Calculated properties

One He atom in amorphous As2Se3 (at one cell's bottleneck, centred 2.15 Å from the nearest atom of the undisturbed glass, closest contact He to Se 2.62 Å) was studied in transition-state theory on r2SCAN+rVV10 (remark: not checked against measurements; a learned potential made the glass; the top is approximate, as no saddle converged; uncertain by an order of magnitude or more; a real film may be far more permeable), where its log10 P at 25 °C for that cell (dilute-gas permeability P in mol/(m·s·Pa)) equals -21.9, its log10 P at 200 °C for that cell (dilute-gas permeability P in mol/(m·s·Pa)) equals -18.7 and its log10 P at 400 °C for that cell (dilute-gas permeability P in mol/(m·s·Pa)) equals -17.0.
Within transition-state theory on r2SCAN+rVV10, one Ar atom in amorphous-phase GeO$_2$ (remark: not checked against measurements; a learned potential made the glass; uncertain by an order of magnitude or more; a real film may be far more permeable) is found to have a log10 P (P in mol m⁻¹ s⁻¹ Pa⁻¹, dilute gas, 25 °C, median of 5 cells) of -30.3, a log10 P (P in mol m⁻¹ s⁻¹ Pa⁻¹, dilute gas, 200 °C, median of 5 cells) of -24.3 and a log10 P (P in mol m⁻¹ s⁻¹ Pa⁻¹, dilute gas, 400 °C, median of 5 cells) of -21.3.
Within transition-state theory on r2SCAN on r2SCAN+rVV10 geometries, one triplet O2 molecule in amorphous SiOₓ with x = 1.75 (modelled as Si40O70) (remark: not checked against measurements; the glass is a bond-switching model; the search can miss sites where the gas takes an electron or reacts; may hold only below about 10^5 Pa; uncertain by an order of magnitude or more; a real film may be far more permeable) is found to have a log10 P (P in mol m⁻¹ s⁻¹ Pa⁻¹, dilute gas, 25 °C, median of 5 cells) of -32.2.
One N2 molecule in amorphous-phase InGaZnO$_4$ (at one supercell's bottleneck, with a closest N–O contact of 1.60 Å and its centre 1.98 Å from the nearest atom of the empty host) was studied in transition-state theory on r2SCAN+rVV10 (remark: not checked against measurements; a learned potential made the glass; bonds of the glass change; the gas reacts beyond the saddle; the gas is partly an ion, which semilocal DFT favours; a lower path may be missing; uncertain by an order of magnitude or more; a real film may be far more permeable), where its log10 P at 25 °C for that cell (dilute-gas permeability P in mol/(m·s·Pa)) equals -77.7, its log10 P at 200 °C for that cell (dilute-gas permeability P in mol/(m·s·Pa)) equals -54.9 and its log10 P at 400 °C for that cell (dilute-gas permeability P in mol/(m·s·Pa)) equals -43.4.
One Ne atom in amorphous Sc2O3 (at one cell's bottleneck, in a ring of 3 Sc and 3 O atoms, centred 1.8 Å from the nearest atom of the undisturbed glass, closest contact Ne to O 2.15 Å) was studied in transition-state theory on r2SCAN+rVV10 (remark: not checked against measurements; a learned potential made the glass; uncertain by an order of magnitude or more; a real film may be far more permeable), where its log10 P at 25 °C for that cell (dilute-gas permeability P in mol/(m·s·Pa)) equals -62.8, its log10 P at 200 °C for that cell (dilute-gas permeability P in mol/(m·s·Pa)) equals -44.8 and its log10 P at 400 °C for that cell (dilute-gas permeability P in mol/(m·s·Pa)) equals -35.7.
One HF molecule in borosilicate glass with four B to 15 Si (modelled as Si30B8O72) was studied in transition-state theory on rev-vdW-DF2 on r2SCAN+rVV10 geometries (remark: not checked against measurements; the glass is a bond-switching model; uncertain by an order of magnitude or more; a real film may be far more permeable; in some cells one of the path's saddles is unconfirmed, so the barrier may be too low), where its log10 P (P in mol m⁻¹ s⁻¹ Pa⁻¹, dilute gas, 200 °C, median of 5 cells) equals -16.9, its log10 P (P in mol m⁻¹ s⁻¹ Pa⁻¹, dilute gas, 400 °C, median of 5 cells) equals -16.3 and its log10 P (P in mol m⁻¹ s⁻¹ Pa⁻¹, dilute gas, 900 °C, median of 5 cells) equals -15.7.
Within transition-state theory on r2SCAN+rVV10, one Ne atom in amorphous-phase MgSiO$_3$ (at one cell's bottleneck, in a ring of 4 Mg, 1 Si and 5 O atoms, centred 2.02 Å from the nearest atom of the undisturbed glass, closest contact Ne to Mg 2.27 Å) (remark: not checked against measurements; a learned potential made the glass; bonds of the glass change; counted from a lower form of the glass; uncertain by an order of magnitude or more; a real film may be far more permeable) is found to have a log10 P at 25 °C for that cell (dilute-gas permeability P in mol/(m·s·Pa)) of -36.6, a log10 P at 200 °C for that cell (dilute-gas permeability P in mol/(m·s·Pa)) of -28.2, a log10 P at 400 °C for that cell (dilute-gas permeability P in mol/(m·s·Pa)) of -24.0 and a log10 P at 900 °C for that cell (dilute-gas permeability P in mol/(m·s·Pa)) of -19.7.
One He atom in amorphous-phase Y$_2$Si$_2$O$_7$ was studied in transition-state theory on PBE0-D3(BJ) on r2SCAN+rVV10 geometries (remark: not checked against measurements; a learned potential made the glass; uncertain by an order of magnitude or more; a real film may be far more permeable), where its log10 P (P in mol m⁻¹ s⁻¹ Pa⁻¹, dilute gas, 25 °C, median of 5 cells) equals -33.1, its log10 P (P in mol m⁻¹ s⁻¹ Pa⁻¹, dilute gas, 200 °C, median of 5 cells) equals -25.9, its log10 P (P in mol m⁻¹ s⁻¹ Pa⁻¹, dilute gas, 400 °C, median of 5 cells) equals -22.2 and its log10 P (P in mol m⁻¹ s⁻¹ Pa⁻¹, dilute gas, 900 °C, median of 5 cells) equals -18.5.
Within transition-state theory on r2SCAN+rVV10, one Ar atom in amorphous-phase MgAl$_2$O$_4$ (at one cell's bottleneck, in a ring of 4 Al, 1 Mg and 5 O atoms, centred 1.12 Å from the nearest atom of the undisturbed glass, closest contact Ar to Al 2.24 Å) (remark: not checked against measurements; a learned potential made the glass; bonds of the glass change; a lower path may be missing; uncertain by an order of magnitude or more; a real film may be far more permeable) is found to have a log10 P at 25 °C for that cell (dilute-gas permeability P in mol/(m·s·Pa)) of -84.3, a log10 P at 200 °C for that cell (dilute-gas permeability P in mol/(m·s·Pa)) of -58.5 and a log10 P at 400 °C for that cell (dilute-gas permeability P in mol/(m·s·Pa)) of -45.4.
Within transition-state theory on r2SCAN+rVV10, one H2O molecule in amorphous-phase Na$_2$Si$_2$O$_5$ (at one cell's bottleneck, in a ring of 4 Na, 2 Si and 6 O atoms, centred 1.94 Å from the nearest atom of the undisturbed glass, closest contact H to O 1.48 Å) (remark: not checked against measurements; a learned potential made the glass; bonds of the glass change; may hold only below about 10^-8 Pa; for the intact gas, which may also react with the glass; one of the path's saddles is unconfirmed, so the barrier may be too low; a lower path may be missing; uncertain by an order of magnitude or more; a real film may be far more permeable) is found to have a log10 P at 25 °C for that cell (dilute-gas permeability P in mol/(m·s·Pa)) of -20.0.
One CH4 molecule in amorphous-phase TiSi$_2$O$_6$ (at one cell's bottleneck, in a ring of 4 Ti, 4 Si and 8 O atoms, centred 1.79 Å from the nearest atom of the undisturbed glass, closest contact H to O 2.20 Å) was studied in transition-state theory on r2SCAN+rVV10 (remark: not checked against measurements; a learned potential made the glass; bonds of the glass change; uncertain by an order of magnitude or more; a real film may be far more permeable), where its log10 P at 25 °C for that cell (dilute-gas permeability P in mol/(m·s·Pa)) equals -47.8, its log10 P at 200 °C for that cell (dilute-gas permeability P in mol/(m·s·Pa)) equals -35.8, its log10 P at 400 °C for that cell (dilute-gas permeability P in mol/(m·s·Pa)) equals -29.7 and its log10 P at 900 °C for that cell (dilute-gas permeability P in mol/(m·s·Pa)) equals -23.3.
Within transition-state theory on r2SCAN+rVV10, one He atom in amorphous-phase Y$_2$O$_3$ (at one cell's bottleneck, in a ring of 3 Y and 3 O atoms, centred 1.77 Å from the nearest atom of the undisturbed glass, closest contact He to O 2.06 Å) (remark: not checked against measurements; a learned potential made the glass; bonds of the glass change; counted from a lower form of the glass; uncertain by an order of magnitude or more; a real film may be far more permeable) is found to have a log10 P at 25 °C for that cell (dilute-gas permeability P in mol/(m·s·Pa)) of -41.9, a log10 P at 200 °C for that cell (dilute-gas permeability P in mol/(m·s·Pa)) of -31.4 and a log10 P at 400 °C for that cell (dilute-gas permeability P in mol/(m·s·Pa)) of -26.1.
Within transition-state theory on rev-vdW-DF2 on r2SCAN+rVV10 geometries, one Kr atom in amorphous GeSe2 (remark: not checked against measurements; a learned potential made the glass; uncertain by an order of magnitude or more; a real film may be far more permeable; in some cells one of the path's saddles is unconfirmed, so the barrier may be too low) is found to have a log10 P (P in mol m⁻¹ s⁻¹ Pa⁻¹, dilute gas, 25 °C, median of 5 cells) of -29.8, a log10 P (P in mol m⁻¹ s⁻¹ Pa⁻¹, dilute gas, 200 °C, median of 5 cells) of -24.0 and a log10 P (P in mol m⁻¹ s⁻¹ Pa⁻¹, dilute gas, 400 °C, median of 5 cells) of -21.0.
Within transition-state theory on r2SCAN+rVV10, one H2O molecule in amorphous-phase Al$_2$SiO$_5$ (at one cell's bottleneck, in a ring of 5 Al, 3 Si and 8 O atoms, centred 1.45 Å from the nearest atom of the undisturbed glass, closest contact H to O 1.65 Å) (remark: not checked against measurements; a learned potential made the glass; bonds of the glass change; for the intact gas, which may also react with the glass; one of the path's saddles is unconfirmed, so the barrier may be too low; a lower path may be missing; uncertain by an order of magnitude or more; a real film may be far more permeable) is found to have a log10 P at 200 °C for that cell (dilute-gas permeability P in mol/(m·s·Pa)) of -25.7, a log10 P at 400 °C for that cell (dilute-gas permeability P in mol/(m·s·Pa)) of -22.9 and a log10 P at 900 °C for that cell (dilute-gas permeability P in mol/(m·s·Pa)) of -20.0.
One He atom in amorphous-phase In$_2$O$_3$ (at one cell's bottleneck, in a ring of 5 In and 5 O atoms, centred 1.41 Å from the nearest atom of the undisturbed glass, closest contact He to O 2.04 Å) was studied in transition-state theory on r2SCAN+rVV10 (remark: not checked against measurements; a learned potential made the glass; bonds of the glass change; uncertain by an order of magnitude or more; a real film may be far more permeable), where its log10 P at 25 °C for that cell (dilute-gas permeability P in mol/(m·s·Pa)) equals -44.0, its log10 P at 200 °C for that cell (dilute-gas permeability P in mol/(m·s·Pa)) equals -32.7 and its log10 P at 400 °C for that cell (dilute-gas permeability P in mol/(m·s·Pa)) equals -27.0.
Within transition-state theory on r2SCAN+rVV10, one NO molecule in low-k organosilicate glass (SiCOH) with a 1:1 CH3:Si ratio (Si$_{22}$C$_{22}$O$_{33}$H$_{66}$ supercell) (at one supercell's bottleneck, with a closest N–H contact of 2.27 Å and its centre 1.57 Å from the nearest atom of the empty host) (remark: not checked against measurements; the glass is a bond-switching model; the search can miss sites where the gas takes an electron or reacts; what the saddle joins is unconfirmed; the top is approximate, as no saddle converged; uncertain by an order of magnitude or more; a real film may be far more permeable) is found to have a log10 P at 25 °C for that cell (dilute-gas permeability P in mol/(m·s·Pa)) of -20.5, a log10 P at 200 °C for that cell (dilute-gas permeability P in mol/(m·s·Pa)) of -18.4 and a log10 P at 400 °C for that cell (dilute-gas permeability P in mol/(m·s·Pa)) of -17.3.
One triplet O2 molecule in amorphous-phase Hf$_2$Si$_2$O$_5$N$_2$ was studied in transition-state theory on PBE0-D3(BJ) on r2SCAN+rVV10 geometries (remark: not checked against measurements; a learned potential made the glass; the search can miss sites where the gas takes an electron or reacts; for the intact gas, which may also react with the glass; may be too low, as a cell with no path isn't counted; uncertain by an order of magnitude or more; a real film may be far more permeable; in some cells what the saddle joins is unconfirmed, or the gas is partly an ion, which semilocal DFT favours, or some of the gas's spin passes to the glass, or the top is approximate, as no saddle converged), where its log10 P (P in mol m⁻¹ s⁻¹ Pa⁻¹, dilute gas, 25 °C, median of 4 cells) equals -64.6, its log10 P (P in mol m⁻¹ s⁻¹ Pa⁻¹, dilute gas, 200 °C, median of 4 cells) equals -46.6, its log10 P (P in mol m⁻¹ s⁻¹ Pa⁻¹, dilute gas, 400 °C, median of 4 cells) equals -37.4 and its log10 P (P in mol m⁻¹ s⁻¹ Pa⁻¹, dilute gas, 900 °C, median of 4 cells) equals -27.9.
Within transition-state theory on r2SCAN on r2SCAN+rVV10 geometries, one NH3 molecule in silicon-rich a-SiN:H ([H] = 13 at.%, cell composition Si$_{52}$N$_{56}$H$_{16}$) (remark: not checked against measurements; the glass is a bond-switching model; may hold only below about 10^5 Pa; for the intact gas, which may also react with the glass; uncertain by an order of magnitude or more; a real film may be far more permeable; in some cells the gas only turns or shifts at the saddle, or a lower path may be missing, or the gas reacts beyond the saddle, or one of the path's saddles is unconfirmed, so the barrier may be too low) is found to have a log10 P (P in mol m⁻¹ s⁻¹ Pa⁻¹, dilute gas, 25 °C, median of 5 cells) of -76.7.
One triplet O2 molecule in amorphous-phase Ta$_2$O$_5$ (at one cell's bottleneck, in a ring of 6 Ta and 6 O atoms, centred 1.67 Å from the nearest atom of the undisturbed glass, closest contact O to O 2.32 Å) was studied in transition-state theory on r2SCAN+rVV10 (remark: not checked against measurements; a learned potential made the glass; bonds of the glass change; the search can miss sites where the gas takes an electron or reacts; uncertain by an order of magnitude or more; a real film may be far more permeable), where its log10 P at 25 °C for that cell (dilute-gas permeability P in mol/(m·s·Pa)) equals -50.3, its log10 P at 200 °C for that cell (dilute-gas permeability P in mol/(m·s·Pa)) equals -37.6 and its log10 P at 400 °C for that cell (dilute-gas permeability P in mol/(m·s·Pa)) equals -31.0.
Within transition-state theory on r2SCAN+rVV10, one N2 molecule in amorphous LaAlO3 (at one cell's bottleneck, in a ring of 2 Al, 2 La and 4 O atoms, centred 1.54 Å from the nearest atom of the undisturbed glass, closest contact N to O 2.32 Å) (remark: not checked against measurements; a learned potential made the glass; bonds of the glass change; a lower path may be missing; uncertain by an order of magnitude or more; a real film may be far more permeable) is found to have a log10 P at 25 °C for that cell (dilute-gas permeability P in mol/(m·s·Pa)) of -69.0, a log10 P at 200 °C for that cell (dilute-gas permeability P in mol/(m·s·Pa)) of -49.3 and a log10 P at 400 °C for that cell (dilute-gas permeability P in mol/(m·s·Pa)) of -39.2.
Within transition-state theory on rev-vdW-DF2 on r2SCAN+rVV10 geometries, one Kr atom in amorphous-phase GeS$_2$ (remark: not checked against measurements; a learned potential made the glass; uncertain by an order of magnitude or more; a real film may be far more permeable; in some cells what the saddle joins is unconfirmed, or the barrier is only a lower bound for its path) is found to have a log10 P (P in mol m⁻¹ s⁻¹ Pa⁻¹, dilute gas, 25 °C, median of 5 cells) of -25.5, a log10 P (P in mol m⁻¹ s⁻¹ Pa⁻¹, dilute gas, 200 °C, median of 5 cells) of -21.3 and a log10 P (P in mol m⁻¹ s⁻¹ Pa⁻¹, dilute gas, 400 °C, median of 5 cells) of -19.2.